B4C (tetraboron carbide) in No. 8
functional: rVV10
cell volume per atom: 7.3 Å³/atom